Calculations on ordered Ge₁.₅Sn₀.₅O₃ (space group R3̄, #148) with PBEsol yield a mean electron effective mass of 0.85 m_e.